Relaxed structures from a DFT study of a Si dangling bond (backed by two Si and one O) near the interface of SiO2 on Si(001) (model 3)

They can include metastable forms and reference structures, such as a clean host or a free molecule. Learned potentials proposed many of the starting structures, and made any amorphous part.

A reaction's end (H8O69Si133), relaxed in HSE06:
210
Lattice="10.8886 0 0 0 10.8886 0 0.5359 0.1607 30.0152" pbc="T T T"
O 2.856 8.202 0.177
O 8.352 2.737 0.272
Si 4.437 4.149 0.632
Si 1.689 7.121 0.603
Si 3.974 9.311 0.672
Si 1.354 1.177 0.793
Si 7.278 1.587 0.777
Si 7.496 7.367 0.83
Si 9.174 9.102 0.787
Si 9.434 3.829 0.881
Si 2.846 5.429 1.855
Si 0.116 8.187 1.999
Si 5.613 8.204 1.975
Si 0.092 2.618 2.141
Si 5.682 2.773 2.058
Si 8.315 5.511 2.066
Si 2.84 10.826 2.08
Si 8.317 10.86 2.107
Si 4.239 1.379 3.345
Si 1.517 4.085 3.32
Si 4.239 6.766 3.287
Si 6.965 4.147 3.448
Si 9.737 6.787 3.42
Si 1.46 9.505 3.429
Si 6.867 9.575 3.428
Si 9.663 1.285 3.508
Si 2.872 2.737 4.703
Si 2.871 8.118 4.691
Si 8.298 8.174 4.711
Si 5.549 0.042 4.782
Si 8.31 2.728 4.772
Si 0.19 5.418 4.754
Si 5.554 5.466 4.755
Si 0.148 10.85 4.831
Si 1.516 1.374 6.099
Si 6.934 1.385 6.126
Si 4.212 4.089 6.101
Si 9.695 4.069 6.109
Si 1.536 6.787 6.104
Si 6.942 6.824 6.093
Si 4.191 9.515 6.08
Si 9.639 9.501 6.131
Si 8.31 5.439 7.432
Si 0.141 8.14 7.444
Si 5.572 8.182 7.45
Si 2.849 10.882 7.447
Si 0.149 2.709 7.474
Si 5.577 2.744 7.462
Si 2.87 5.439 7.481
Si 8.293 10.894 7.472
Si 4.21 1.37 8.787
Si 9.661 1.357 8.838
Si 1.508 4.069 8.825
Si 6.954 4.093 8.814
Si 4.23 6.816 8.833
Si 9.674 6.782 8.798
Si 1.481 9.521 8.803
Si 6.917 9.545 8.822
Si 8.293 8.146 10.122
Si 2.878 2.717 10.174
Si 8.294 2.729 10.193
Si 11.028 5.421 10.16
Si 5.605 5.451 10.176
Si 2.845 8.182 10.176
Si 5.55 10.928 10.159
Si 11.023 10.87 10.178
Si 1.521 1.346 11.516
Si 6.88 1.396 11.545
Si 4.25 4.084 11.532
Si 9.676 4.087 11.544
Si 1.503 6.77 11.516
Si 6.966 6.811 11.532
Si 9.627 9.491 11.489
Si 4.19 9.586 11.521
Si 11.059 2.705 12.849
Si 10.959 8.085 12.825
Si 5.578 8.218 12.806
Si 8.216 10.836 12.801
Si 2.911 5.447 12.881
Si 8.321 5.45 12.915
Si 2.851 10.919 12.945
Si 5.564 2.771 12.98
Si 9.6 1.311 14.054
Si 1.429 9.434 14.122
Si 1.561 4.052 14.211
Si 4.279 6.889 14.194
Si 6.883 9.52 14.243
Si 6.965 4.159 14.334
Si 9.658 6.791 14.32
Si 4.201 1.408 14.371
Si 10.876 10.748 15.374
Si 8.376 2.673 15.509
Si 2.812 8.17 15.508
Si 11.102 5.389 15.565
Si 5.76 5.759 15.639
Si 8.247 8.184 15.631
Si 3.037 2.971 15.741
Si 5.581 10.899 15.66
O 1.05 0.869 16.106
Si 10.106 3.648 16.753
Si 4.208 4.627 16.846
Si 7.264 1.151 16.904
Si 1.783 6.557 16.874
Si 4.003 9.628 16.87
Si 9.389 9.751 16.881
Si 0.813 2.011 17.227
O 2.328 2.603 17.227
Si 6.902 7.125 17.249
O 3.005 5.605 17.404
O 8.341 10.906 17.409
H 3.095 10.56 17.591
O 5.012 4.006 18.116
H 9.695 4.042 18.112
O 6.747 2.002 18.197
O 1.054 7.197 18.179
O 9.983 8.985 18.203
Si 5.367 8.533 18.371
O 11.184 1.247 18.552
Si 6.3 3.404 18.864
O 7.545 4.452 18.895
O 9.543 6.44 18.948
Si 10.605 7.674 18.933
Si 7.972 6.015 19.126
O 5.974 9.814 19.223
O 4.759 7.518 19.518
Si 10.902 1.241 20.136
O 5.821 3.119 20.363
O 11.035 8.13 20.422
O 9.313 1.174 20.495
O 4.654 0.785 20.73
O 0.645 2.598 20.704
O 7.703 6.302 20.715
Si 5.636 10.397 20.7
O 0.683 10.773 20.73
O 3.236 2.944 21.009
Si 4.552 7.67 21.122
Si 4.702 2.331 21.21
O 7.024 10.877 21.345
O 1.587 4.954 21.41
Si 10.919 9.434 21.37
O 3.032 7.253 21.468
O 4.896 9.206 21.519
Si 8.578 0.239 21.607
Si 1.773 3.337 21.579
O 9.339 9.702 21.616
O 5.518 6.705 21.973
Si 7.002 6.112 22.169
Si 2.322 6.074 22.313
O 6.942 4.56 22.643
O 5.202 2.5 22.74
O 0.765 9.167 22.772
O 8.723 0.94 23.044
O 1.527 2.823 23.086
O 3.463 5.262 23.121
O 7.728 6.955 23.347
O 1.328 6.702 23.409
Si 6.172 3.483 23.587
H 1.943 3.263 23.831
Si 0.66 8.067 23.945
O 10.021 7.749 24.274
O 7.188 2.553 24.424
Si 8.085 1.212 24.49
O 5.285 4.303 24.662
Si 3.903 5.123 24.656
Si 8.582 7.214 24.697
O 7.202 10.811 24.953
O 2.696 4.272 25.335
O 4.091 6.571 25.324
O 1.38 8.618 25.261
O 9.328 1.487 25.48
O 8.718 5.804 25.5
O 7.947 8.359 25.663
O 5.444 8.839 25.736
Si 6.89 9.559 25.94
H 2.838 10.592 25.869
O 0.775 2.685 26.185
Si 4.562 7.657 26.426
Si 2.153 9.421 26.428
Si 10.162 2.228 26.632
Si 2.028 3.598 26.642
O 9.393 3.619 27.007
Si 9.003 5.202 26.976
O 3.254 8.381 27.047
O 3.162 2.675 27.325
O 5.377 4.158 27.417
O 6.919 10.177 27.446
O 5.424 6.836 27.535
O 1.093 9.922 27.544
O 1.615 4.785 27.65
O 10.226 6.077 27.614
O 10.304 1.106 27.81
O 5.382 1.452 27.765
O 7.655 5.399 27.84
Si 4.613 2.851 28.006
Si 6.072 5.462 28.105
Si 6.17 0.245 28.518
Si 0.575 5.619 28.56
Si 11.037 10.743 28.563
H 0.569 2.628 28.866
H 1.29 2.765 28.95
O 9.956 9.728 29.226
O 1.425 6.802 29.258
H 7.767 7.271 29.413
O 5.132 10.231 29.374
O 7.249 0.958 29.48
O 4.443 3.179 29.58
O 10.799 4.715 29.706
O 5.813 5.381 29.711
O 1.011 0.359 29.83
H 2.724 2.191 29.976

A reaction's end (H8O69Si133), relaxed in HSE06:
210
Lattice="10.8886 0 0 0 10.8886 0 0.5359 0.1607 30.0152" pbc="T T T"
O 2.826 8.185 0.161
O 8.317 2.705 0.274
Si 4.412 4.133 0.617
Si 1.671 7.102 0.623
Si 3.946 9.298 0.645
Si 1.288 1.222 0.718
Si 7.251 1.558 0.79
Si 7.465 7.365 0.809
Si 9.142 9.094 0.763
Si 9.434 3.769 0.855
H 3.029 2.391 1.618
H 2.544 2.978 1.588
Si 2.842 5.445 1.876
Si 8.327 5.505 2.004
Si 0.09 8.196 1.981
Si 5.591 8.206 1.967
Si 2.827 10.864 2.009
Si 5.662 2.758 2.059
Si 8.306 10.842 2.112
Si 0.063 2.613 2.176
Si 1.478 4.113 3.346
Si 4.233 6.775 3.295
Si 4.241 1.348 3.358
Si 6.972 4.149 3.411
Si 9.717 6.785 3.399
Si 1.448 9.536 3.381
Si 6.852 9.564 3.428
Si 9.644 1.267 3.524
Si 2.857 2.733 4.693
Si 5.561 5.463 4.739
Si 2.856 8.144 4.668
Si 8.284 8.163 4.704
Si 5.548 0.026 4.796
Si 8.296 2.731 4.764
Si 0.159 5.441 4.769
Si 0.146 10.843 4.83
Si 1.506 1.375 6.097
Si 6.926 1.39 6.125
Si 4.207 4.087 6.082
Si 9.676 4.071 6.11
Si 1.524 6.811 6.094
Si 6.933 6.818 6.093
Si 4.177 9.512 6.085
Si 9.631 9.493 6.122
Si 8.298 5.439 7.437
Si 11.02 8.146 7.448
Si 5.561 8.178 7.448
Si 2.84 10.886 7.449
Si 0.139 2.712 7.469
Si 5.565 2.746 7.459
Si 2.865 5.448 7.46
Si 8.29 10.895 7.463
Si 4.202 1.372 8.787
Si 9.654 1.358 8.835
Si 1.504 4.076 8.812
Si 6.942 4.093 8.815
Si 4.22 6.814 8.829
Si 9.667 6.782 8.797
Si 1.472 9.526 8.805
Si 6.91 9.546 8.813
Si 8.287 8.15 10.118
Si 2.871 2.724 10.168
Si 8.287 2.729 10.19
Si 11.025 5.423 10.156
Si 5.595 5.452 10.176
Si 2.838 8.183 10.173
Si 5.545 10.93 10.155
Si 11.017 10.876 10.18
Si 1.516 1.352 11.514
Si 6.874 1.397 11.543
Si 4.242 4.086 11.532
Si 9.672 4.088 11.539
Si 1.498 6.772 11.514
Si 6.96 6.814 11.528
Si 9.621 9.494 11.487
Si 4.186 9.587 11.517
Si 11.055 2.709 12.848
Si 10.956 8.09 12.824
Si 5.575 8.221 12.804
Si 8.211 10.839 12.8
Si 2.906 5.451 12.882
Si 8.318 5.453 12.911
Si 2.848 10.924 12.941
Si 5.559 2.773 12.979
Si 9.596 1.313 14.052
Si 1.428 9.438 14.12
Si 1.557 4.056 14.211
Si 4.277 6.892 14.193
Si 6.88 9.523 14.243
Si 6.963 4.162 14.331
Si 9.655 6.794 14.317
Si 4.197 1.41 14.371
Si 10.875 10.753 15.372
Si 8.375 2.676 15.506
Si 2.813 8.175 15.509
Si 11.099 5.394 15.565
Si 5.759 5.761 15.639
Si 8.246 8.187 15.629
Si 3.033 2.973 15.742
Si 5.579 10.902 15.661
O 1.046 0.875 16.105
Si 10.103 3.654 16.751
Si 4.207 4.629 16.846
Si 7.263 1.155 16.902
Si 1.783 6.561 16.872
Si 4.004 9.63 16.876
Si 9.389 9.755 16.88
Si 0.809 2.016 17.227
O 2.324 2.608 17.229
Si 6.904 7.128 17.25
O 3.005 5.608 17.402
O 8.34 10.91 17.407
H 3.094 10.562 17.594
O 5.01 4.009 18.117
H 9.691 4.046 18.11
O 6.747 2.006 18.195
O 1.056 7.202 18.178
O 9.983 8.989 18.202
Si 5.374 8.539 18.377
O 11.175 1.25 18.551
Si 6.3 3.407 18.864
O 7.544 4.456 18.894
O 9.547 6.445 18.946
Si 10.607 7.68 18.932
Si 7.976 6.018 19.126
O 5.984 9.818 19.228
O 4.772 7.522 19.524
Si 10.908 1.249 20.138
O 5.825 3.122 20.364
O 11.041 8.138 20.42
O 9.324 1.188 20.515
O 4.663 0.785 20.738
O 0.661 2.609 20.69
O 7.715 6.3 20.718
Si 5.651 10.4 20.708
O 0.692 10.781 20.729
O 3.247 2.948 21.026
Si 4.569 7.671 21.129
Si 4.713 2.33 21.218
O 1.595 4.965 21.409
Si 10.93 9.441 21.369
O 7.037 10.887 21.353
O 3.047 7.261 21.474
O 4.919 9.205 21.529
Si 8.591 0.245 21.623
Si 1.779 3.347 21.578
O 9.351 9.708 21.621
O 5.531 6.699 21.977
Si 7.015 6.102 22.171
Si 2.333 6.081 22.316
O 6.961 4.548 22.64
O 5.223 2.493 22.746
O 0.781 9.173 22.769
O 8.739 0.932 23.067
O 1.515 2.835 23.082
O 3.474 5.261 23.114
O 1.347 6.713 23.419
O 7.74 6.937 23.355
Si 6.193 3.477 23.591
H 1.944 3.265 23.826
Si 0.669 8.078 23.946
O 10.028 7.759 24.261
O 7.207 2.551 24.437
Si 8.092 1.2 24.512
Si 3.912 5.113 24.649
O 5.303 4.309 24.655
Si 8.597 7.211 24.699
O 7.191 10.802 24.953
O 2.708 4.244 25.312
O 4.079 6.559 25.328
O 1.367 8.639 25.271
O 9.325 1.444 25.527
O 8.759 5.814 25.518
O 7.948 8.353 25.657
O 5.438 8.826 25.74
Si 6.886 9.546 25.937
H 2.833 10.599 25.901
O 0.773 2.671 26.187
Si 4.55 7.648 26.428
Si 2.143 9.426 26.447
Si 2.05 3.559 26.619
Si 10.165 2.223 26.655
O 9.375 3.605 26.994
Si 9.005 5.188 26.991
O 3.242 8.373 27.05
O 3.181 2.621 27.279
O 5.371 4.144 27.397
O 6.928 10.157 27.444
O 5.41 6.823 27.535
O 1.657 4.735 27.641
O 1.088 9.928 27.572
O 10.23 6.013 27.684
O 5.405 1.439 27.757
O 7.644 5.392 27.83
O 10.352 1.159 27.872
Si 4.616 2.828 27.984
Si 6.06 5.446 28.095
Si 6.165 0.217 28.512
Si 0.598 5.508 28.579
Si 11.005 10.733 28.583
O 9.898 9.71 29.191
O 1.4 6.699 29.316
O 5.107 10.195 29.334
H 7.717 7.285 29.393
O 7.227 0.907 29.505
O 4.421 3.166 29.551
O 10.894 4.456 29.639
H 2.399 2.237 29.691
O 5.8 5.357 29.699
O 0.91 0.297 29.913
